Computed values

Fe3MnPtNi [P4mm] (-2.25% biaxial strain in the (001) plane) was studied in PBEsol (remark: doubtful), where its magnetic moment equals 0.98 μB/atom.